DFT results

## transformation of H₂O₂ plus SiH₂(SiH₃)₂ into SiH(OOH)(SiH₃)₂ plus H₂ under aqueous conditions, non-ionized species at 1 mol·L⁻¹ in pure water, solvent not modeled explicitly
PBE0-D3(BJ)/SMD//B3LYP-D4 results
remark: checked against only a few measurements
free-energy change ΔG from reactants to products at 25 °C: -18.3 kJ mol⁻¹

## the aqueous reaction H3PO4 + GeF(OH)2(OSiH3) → P(O)(OH)2(OGeF(OH)2) + SiH3(OH), undissociated molecules at 1 mol/L in pure water, no explicit solvent
DLPNO-CCSD(T)/CBS//B3LYP-D4 plus ωB97M-V/SMD solvation results
remark: checked against only a few measurements
free-energy change ΔG from reactants to products at 25 °C: 8.2 kJ mol⁻¹

## transformation of CH₃C(O)OOH plus Ge(OH)(GeH₃)₂(SiH₃) into CH₃COOH plus Ge(OH)(GeH₃)₂(OSiH₃) under aqueous conditions, non-ionized species at 1 mol·L⁻¹ in pure water, solvent not modeled explicitly
PBE0-D3(BJ)/SMD//B3LYP-D4 results
remark: checked against only a few measurements
free-energy change ΔG from reactants to products at 25 °C: -422.5 kJ mol⁻¹

## the aqueous reaction H2O + Si(SiH3)4 → Si(OH)(SiH3)3 + SiH4, undissociated molecules at 1 mol/L in pure water, no explicit solvent
PBE0-D3(BJ)/SMD//B3LYP-D4 results
remark: checked against only a few measurements
free-energy change ΔG from reactants to products at 25 °C: -25.9 kJ mol⁻¹

## transformation of HCl plus SiF₂(OSiH₃)₂ into SiF₂Cl(OSiH₃) plus SiH₃(OH) under aqueous conditions, non-ionized species at 1 mol·L⁻¹ in pure water, solvent not modeled explicitly
ωB97M-V/C-PCM//B3LYP-D4 results
remark: checked against only a few measurements
free-energy change ΔG from reactants to products at 25 °C: 36.3 kJ mol⁻¹

## transformation of NH₂OH plus Si(OH)(OSiH₃)₃ into Si(ONH₂)(OSiH₃)₃ plus H₂O under aqueous conditions, non-ionized species at 1 mol·L⁻¹ in pure water, solvent not modeled explicitly
LC-ωPBE-D3(BJ)/SMD//B3LYP-D4 results
remark: checked against only a few measurements
free-energy change ΔG from reactants to products at 25 °C: 14.0 kJ mol⁻¹

## reaction H₃PO₄ + Si(OH)₃(OAl(OH)₂(H₂O)) → Si(OH)₃(OP(O)(OH)₂) + Al(OH)₃(H₂O) in aqueous solution, non-ionized species at 1 mol·L⁻¹ in pure water, solvent not modeled explicitly
PBE0-D3(BJ)/SMD//B3LYP-D4 results
remark: checked against only a few measurements
free-energy change ΔG from reactants to products at 25 °C: 25.3 kJ mol⁻¹

## aqueous reaction H2O + [Si(OH)3(OAl(OH)3)]⁻ → Si(OH)4 + [Al(OH)4]⁻, non-ionized species at 1 mol·L⁻¹ in pure water, solvent not modeled explicitly
DLPNO-CCSD(T)/CBS//B3LYP-D4 plus ωB97M-V/SMD solvation results
remark: checked against only a few measurements
free-energy change ΔG from reactants to products at 25 °C: 24.9 kJ mol⁻¹

## transformation of HF plus SiF₂(CH₂SiH₃)₂ into SiH₃(CH₃) plus SiF₃(CH₂SiH₃) under aqueous conditions, non-ionized species at 1 mol·L⁻¹ in pure water, solvent not modeled explicitly
ωB97M-V/C-PCM//B3LYP-D4 results
remark: checked against only a few measurements
free-energy change ΔG from reactants to products at 25 °C: -124.7 kJ mol⁻¹

## transformation of H₂O plus GeH₂(OH)(GeH₃) into H₂ plus GeH(OH)₂(GeH₃) under aqueous conditions, non-ionized species at 1 mol·L⁻¹ in pure water, solvent not modeled explicitly
DLPNO-CCSD(T)/CBS//B3LYP-D4 plus ωB97M-V/SMD solvation results
remark: checked against only a few measurements
free-energy change ΔG from reactants to products at 25 °C: -18.1 kJ mol⁻¹

## transformation of HF plus GeH(OH)(GeH₃)₂ into H₂ plus GeF(OH)(GeH₃)₂ under aqueous conditions, non-ionized species at 1 mol·L⁻¹ in pure water, solvent not modeled explicitly
ωB97M-V/SMD//B3LYP-D4 results
remark: checked against only a few measurements; the continuum hydrates HF too weakly
free-energy change ΔG from reactants to products at 25 °C: -52.0 kJ mol⁻¹
reaction electronic energy: -48.3 kJ mol⁻¹

## HCl(aq) + Zn(OH)(OSn(OH)₃)(H₂O)₂(aq) → SnCl(OH)₃(aq) + Zn(OH)₂(H₂O)₂(aq), non-ionized species at 1 mol·L⁻¹ in pure water, solvent not modeled explicitly
ωB97M-V/SMD//B3LYP-D4 results
remark: checked against only a few measurements
free-energy change ΔG from reactants to products at 25 °C: -55.7 kJ mol⁻¹
reaction electronic energy: -29.7 kJ mol⁻¹

## transformation of SiF₂(OH)(CH₃) plus HF into CH₄ plus SiF₃(OH) under aqueous conditions, non-ionized species at 1 mol·L⁻¹ in pure water, solvent not modeled explicitly
ωB97M-V/C-PCM//B3LYP-D4 results
remark: checked against only a few measurements
free-energy change ΔG from reactants to products at 25 °C: -114.1 kJ mol⁻¹

## transformation of CH₃C(O)OOH plus SiH(SiH₃)₃ into CH₃COOH plus Si(OH)(SiH₃)₃ under aqueous conditions, non-ionized species at 1 mol·L⁻¹ in pure water, solvent not modeled explicitly
DLPNO-CCSD(T)/CBS//B3LYP-D4 plus ωB97M-V/SMD solvation results
remark: checked against only a few measurements
free-energy change ΔG from reactants to products at 25 °C: -402.4 kJ mol⁻¹

## transformation of Si(OH)(CH₃)(OSiH₃)₂ plus H₂O into CH₄ plus Si(OH)₂(OSiH₃)₂ under aqueous conditions, non-ionized species at 1 mol·L⁻¹ in pure water, solvent not modeled explicitly
ωB97M-V/C-PCM//B3LYP-D4 results
remark: checked against only a few measurements
free-energy change ΔG from reactants to products at 25 °C: -104.9 kJ mol⁻¹

## the aqueous reaction H2O + P(O)(OH)2(OP(O)(OH)2) → H3PO4 + H3PO4, undissociated molecules at 1 mol/L in pure water, no explicit solvent
ωB97M-V/C-PCM//B3LYP-D4 results
remark: checked against only a few measurements
free-energy change ΔG from reactants to products at 25 °C: -25.3 kJ mol⁻¹

## the aqueous reaction H3PO4 + Ge(OH)3(NHGe(OH)3) → P(O)(OH)2(OGe(OH)3) + Ge(OH)3(NH2), undissociated molecules at 1 mol/L in pure water, no explicit solvent
r2SCAN-D4/SMD//B3LYP-D4 results
remark: checked against only a few measurements
free-energy change ΔG from reactants to products at 25 °C: -17.9 kJ mol⁻¹

## transformation of SiF₃(SnH₃) plus H₂O₂ into SiF₃(OSnH₃) plus H₂O under aqueous conditions, non-ionized species at 1 mol·L⁻¹ in pure water, solvent not modeled explicitly
r2SCAN-D4/SMD//B3LYP-D4 results
remark: checked against only a few measurements
free-energy change ΔG from reactants to products at 25 °C: -470.9 kJ mol⁻¹

## the aqueous reaction CH3C(O)OOH + Si(OH)(SiH3)3 → CH3COOH + Si(OH)(SiH3)2(OSiH3), undissociated molecules at 1 mol/L in pure water, no explicit solvent
PBE0-D3(BJ)/SMD//B3LYP-D4 results
remark: checked against only a few measurements
free-energy change ΔG from reactants to products at 25 °C: -490.3 kJ mol⁻¹

## the aqueous reaction HF + H4O6Si2 (SMILES O[Si]1(O)O[Si](O)(O)O1) → Si(OH)3(OSiF(OH)2), undissociated molecules at 1 mol/L in pure water, no explicit solvent
ωB97M-V/C-PCM//B3LYP-D4 results
remark: checked against only a few measurements
free-energy change ΔG from reactants to products at 25 °C: -112.1 kJ mol⁻¹

## the aqueous reaction H3PO4 + Zn(OH)(OZn(OH)(H2O)2)(H2O)2 → Zn(OH)(OP(O)(OH)2)(H2O)2 + Zn(OH)2(H2O)2, undissociated molecules at 1 mol/L in pure water, no explicit solvent
LC-ωPBE-D3(BJ)/SMD//B3LYP-D4 results
remark: checked against only a few measurements
free-energy change ΔG from reactants to products at 25 °C: -20.7 kJ mol⁻¹

## transformation of H₂O plus Si(GeH₃)(SiH₃)₂(SiH₂OH) into SiH₂(OH)₂ plus SiH(GeH₃)(SiH₃)₂ under aqueous conditions, non-ionized species at 1 mol·L⁻¹ in pure water, solvent not modeled explicitly
ωB97M-V/SMD//B3LYP-D4 results
remark: checked against only a few measurements
free-energy change ΔG from reactants to products at 25 °C: -103.5 kJ mol⁻¹
reaction electronic energy: -84.2 kJ mol⁻¹

## process HF + Si(OH)₃(OGe(OH)₃) → SiF(OH)₃ + Ge(OH)₄ in the aqueous phase, non-ionized species at 1 mol·L⁻¹ in pure water, solvent not modeled explicitly
PBE0-D3(BJ)/SMD//B3LYP-D4 results
remark: checked against only a few measurements; the continuum hydrates HF too weakly
free-energy change ΔG from reactants to products at 25 °C: -37.1 kJ mol⁻¹

## process HF + Ge(OH)₃(NHGe(OH)₃) → Ge(OH)₃(NH₂) + GeF(OH)₃ in the aqueous phase, non-ionized species at 1 mol·L⁻¹ in pure water, solvent not modeled explicitly
DLPNO-CCSD(T)/CBS//B3LYP-D4 plus ωB97M-V/SMD solvation results
remark: checked against only a few measurements; the continuum hydrates HF too weakly
free-energy change ΔG from reactants to products at 25 °C: -39.2 kJ mol⁻¹